First-principles data

* surface reaction between Al(CH3)3* and RuCl4* giving Al(CH3)3Cl* and RuCl3* on ruthenium (0001): optB88-vdW//rev-vdW-DF2 (remark: this method puts whole depositions too far uphill; a bond is so stretched that an adsorbate may be little more than its pieces) reaction energy with each species adsorbed separately -0.29 eV